Computed values

At the r²SCAN level, lacunar spinel GaNb₄S₈(111) surface (Nb-terminated, with 3 S beneath and, on the other side, Ga-terminated, with S beneath) shows a γ_avg of 0.67 J/m2 and a half the trace of the mean surface stress tensor (tensile positive) of -0.1 N/m.

At the r²SCAN level, Ca₃Ag₃Al(100) surface (C2/m) (CaAl-terminated, with Ag beneath) shows an outward displacement of the outermost Al atoms relative to the slab centre of -0.07 angstrom and an outward displacement of the outermost Ca atoms relative to the slab centre of -0.10 angstrom.